First-principles data

Formula & System & Functional & Remark & E$_{TS}$ relative to the gas-phase reactant [eV] \\
\hline
HCOOH* dissociation to COOH* + H* on CH$_2$CHCHCH$_2$/Mo(110) with 1.8 CH$_2$CHCHCH$_2$ species/nm² & 1.12 nm² of surface per periodic cell & RPBE//rev-vdW-DF2 & the layer has a lower arrangement that the search missed; the barrier may be too high, as the path starts above the reactants' lowest state; any barrier to entering the layer is left out & -0.34 \\
reaction Rh(EtCp)(chd)* → Rh(cyclo[C(CHCH3)CHCHCHCH])(chd)* + H* on Rh(211) precovered with 7.9 O per nm² & 1.78 nm² cell, chd: 1,3-cyclohexadiene & rev-vdW-DF2 & this method missed its lab check on clean surfaces' barriers; the layer rearranges into a higher form than its reference, and a lower one may exist & -0.59 \\